Simulation summary

| formula | space group | case | expt. | method | remark | calculated band gap [eV] |
|---|---|---|---|---|---|---|
| TiTa2NiSi4 | Pm | - | - | PBEsol | - | 0.00 |
| ScZrNO2 | I212121 | pressure: 8 GPa | - | HSE06 | - | 3.43 |
| In4Ga2N3As3 | P3m1 | - | - | PBEsol | - | 0.00 |
| C2Br3N | Cmc21 | at 3 GPa | - | N12-SX | - | 3.82 |
| Ge3O4 | Pbam | - | - | N12 | - | 1.79 |
| C4H11NO2S | Pmn21 | shear strain of +3.38% between the [100] and [001] directions | - | HSE06+D3 | - | 7.79 |
| Au2AgCu2Sn2 | C2/m | in the Au2AgCu2Ga2 lattice | - | PBEsol | - | 0.00 |
| TmCsTe2 | R-3m | - | - | LDA | - | 0.00 |
| 1T-niobium(IV) selenide | P-3m1 | - | NbSe2 (2H, P63/mmc): band gap = 0 eV (a metal, no gap) | vdW-DF3-opt2 | - | 0.00 |
| zinc(II) sulfide | P3m1 | - | ZnS (phase not stated): band gap = 3.68 eV (300 K, direct) | HISS | - | 3.93 |
| matlockite-type CaFCl | - | +2.4% (001) biaxial strain, out-of-plane dimension fixed | - | HSE06 | - | 7.35 |
| MgZn4SeTe4 | R3m | - | - | PBEsol | - | 0.68 |
| AgCuBi2O2S2 | P-4m2 | - | - | HSE06+D3(BJ) | - | 1.46 |
| Zn3HgSe2Te2 | Amm2 | - | - | sX-LDA | - | 1.05 |
| WSi4C5 | R3m | - | - | vdW-DF2 | - | 0.00 |
| Ag2SnGeSi2P6 | P1 | P1 order with 71% unlike pairs | - | HSE06 | doubtful | 0.34 |